Q: What does MACE-MPA-0+D3(BJ) (machine-learned potential) give for an atomically thin sheet of Ge2CO2 (I-4m2) (thickness of 3 layers)?
A: The cleavage energy Ecl is 0.79 J m-2.

Task: estimate the PBEsol result for a neutral Li interstitial in 3C-aluminium nitride (supercell size: 32 atoms) (remark: doubtful).
Answer: total spin moment ms of the cell 0.115 μ_B and largest local spin magnetic moment μ_spin 0.001 μ_B

Q: What does PBE give for a neutral W vacancy defect (site 1 of 3) in ordered W0.5Mo0.5Si2 (P2) (supercell size: 36 atoms)?
A: The calculated energy gap between occupied and unoccupied states is 0.000 eV.

Q: What does r2SCAN give for the (110) surface plane of zinc-blende gallium(III) nitride (F-43m) (film thickness 9.6 Å)?
A: The IP is 6.00 eV.
Measurements on GaN (P63mc) find an ionisation energy of 7.5 eV (p-type; sum of electron affinity and band gap).

Task: estimate the r2SCAN+D3(BJ) result for neutral Sb on the Te site (site 3 of 6) in Bi3SbTe6 (P1) (30-atom host supercell, chemical potentials taken from the elemental phases).
Answer: formation energy 0.93 eV

Q: What does r2SCAN give for a substitutional P impurity at the Si site in chromium disilicide (P6_422) (1-in-18 replacement)?
A: The substitutional energy is 0.96 eV.

Q: What does HSE06@PBE give for a slab cut parallel to the (110) plane of lithium zinc nitride (roughly 10 angstroms thick)?
A: The CBM depth below vacuum is 3.17 eV.

Task: estimate the GFN1-xTB (tight binding) result for In4AlGaN6 (Cm).
Answer: average volume per atom 15.6 Å³ per atom

Task: estimate the RPBE result for the (100) surface plane of Fe4Co (C2/m) (film thickness 10.5 Å) (remark: doubtful).
Answer: N(E) within ~0.2 eV of EF 1.913 states/eV per atom

Q: What does HSE06@PBE give for a sheet of WMo2S3Se3 (Cm) (1 layer)?
A: The calculated band gap is 2.23 eV.

Task: estimate the PET-MAD-S 1.6 (machine-learned potential) result for Na4MgTe2BrCl (I4mm).
Answer: VRH shear modulus G 15.52 GPa, aggregate Young's modulus Y (VRH) 38.85 GPa and maximum zone-centre phonon frequency ω_max of the modelled cell 291.7 cm^-1

Task: estimate the PBEsol result for a substitutional Al impurity at the Si site in Ge2SiC (P3m1) (1-in-9 replacement).
Answer: N(E) within ~0.4 eV of EF 0.193 states/eV per atom

Q: What does GW (G₀W₀@PBE) give for Ag2AlF5 (P4/mmm)?
A: The calculated band gap is 4.66 eV.

Q: What does rVV10 give for a substitutional Br impurity at the Se site (site 1 of 2) in α-gold monoselenide (C2/m) (1-in-12 replacement)?
A: The N(E) within ~0.4 eV of EF is 0.219 states/eV per atom.

Task: estimate the PBEsol result for the (100) surface plane of Zr3Si (P4_2/n) (film thickness 10.9 Å).
Answer: workfunction 3.57 eV

Task: estimate the PBEsol result for corundum-type In2O3 (R-3c).
Answer: calculated band gap 1.09 eV
As measured, it has an optical gap of 3.7 eV (corundum (α)).

Task: estimate the PBEsol result for a substitutional Se impurity at the P site in GaAl2PAs2 (Cm) (1-in-6 replacement) (remark: doubtful).
Answer: substitutional energy 0.55 eV

Task: estimate the WC result for the (110) surface of chalcopyrite CuGaSe2 (I-42d) (11.9 Å film).
Answer: surface formation energy 0.46 J m-2

Q: What does r2SCAN give for the (001) surface of TiSiO4 (P21) (4.8 Å film)?
A: The CBM depth below vacuum is 5.23 eV.

Q: What does PET-OMat-S (machine-learned potential) give for the (001) surface plane of AgAl (I4_1/amd) (film thickness 12.5 Å)?
A: The surface formation energy is 0.93 J m-2.

Task: estimate the PBE+D3(BJ) result for a sheet of Sr2CuO2I2 (I4/mmm) (2 layers).
Answer: workfunction 5.92 eV

Q: What does optB88-vdW give for an atomically thin sheet of BiSbTe3 (P2/m) (1 layer thick)?
A: The CBM depth below vacuum is 4.47 eV.

Q: What does PW91 give for SrPb2MgNb2O9 (P-3m1) (remark: doubtful)?
A: The harmonic mean of the directional hole effective masses is 1.651 m_0.

Task: estimate the PET-OMAD-S (machine-learned potential) result for a neutral Ga-on-As antisite in CuAu-I ordered InGaAs2 (P-4m2) (under +1.5% of biaxial strain in the (001) plane, 32-atom cell, from the pure elements).
Answer: formation energy 1.65 eV

Task: estimate the r2SCAN result for the (001) surface plane of Ta2TiC3 (I4/mmm) (film thickness 13.2 Å) (remark: doubtful: it includes the strain energy of another functional's geometry).
Answer: surface formation energy 1.37 J m-2

Task: estimate the PBEsol result for a neutral P vacancy defect in wurtzite aluminium phosphide (supercell size: 36 atoms).
Answer: calculated largest Eg near the Fermi energy 1.069 eV and calculated energy gap between occupied and unoccupied states 0.000 eV
Experimentally, undoped AlP (zincblende, F-43m) has a band gap of 2.45 eV (298 K, indirect).

Task: estimate the LDA result for the (010) surface plane of CrVP2 (Imm2) (film thickness 6.3 Å).
Answer: workfunction 5.01 eV

Task: estimate the PET-OMat-S (machine-learned potential) result for neutral Sb on the P site (site 3 of 3) in Ga5AlP3Sb3 (P3m1) (36-atom host supercell, chemical potentials taken from the elemental phases).
Answer: formation energy 0.32 eV

Q: What does MS2 give for an atomically thin sheet of ZnCoBr4?
A: The CBM depth below vacuum is 4.90 eV.

Q: What does PBEsol give for a (111) film of Mo (about 13 Å thick, with Nb for the outermost Mo)?
A: The calculated band gap is 0.00 eV.

Q: What does LDA give for a slab cut parallel to the (11-20) plane of niobium mononitride (thickness of about 9 Å, with substitution of the outermost Nb by Al) (remark: doubtful)?
A: The N(E) within ~0.2 eV of EF is 0.161 states/eV per atom.

Q: What does LDA give for ordered YSc0.5In0.5N2 (I-4m2) (remark: doubtful: it includes the strain energy of another functional's geometry)?
A: The formation energy is -1.55 eV/atom.